- amorphous InGaZnO4 of low density (5.24 g/cm³), Ga atom (bonded to 4 O; 3.41 Å from the defect) at interstitial H (charge -1; as a hydroxyl; nearest metals Zn at 2.5 Å, In at 2.7 Å, In at 2.7 Å, Zn at 3.1 Å and In at 3.3 Å): LAK on r2SCAN geometries (remark: such values missed their lab check; a learned potential made the glass; it may ionize in a larger cell; metals trap two of the electrons, and in HSE06 such forms are almost never as stable as charge +1; includes a lasting rearrangement of the glass) quadrupole coupling C_Q of ⁷¹Ga -16.3 MHz